A two-dimensional (2D) nanosheet of tungsten(IV) sulfide (2L, parallel, top-layer S over bottom-layer W) was studied in LDA, where its binding energy per unit area between the two layers equals 0.194 J m-2. Within LDA, a two-dimensional (2D) nanosheet of molybdenum(IV) telluride (double layer, interlayer rotation 180°, Te at the Mo top site) is found to have a binding energy per unit area between the two layers of 0.260 J m-2.